Computed values

cubic AlAs, Sn_As by DD-RSH-CAM (remark: this method missed its lab check) => (+/0) donor level above the valence band 0.41 eV, (+/0) donor level below the conduction band 1.83 eV, (0/-) acceptor level above the valence band 0.93 eV, (0/-) acceptor level below the conduction band 1.30 eV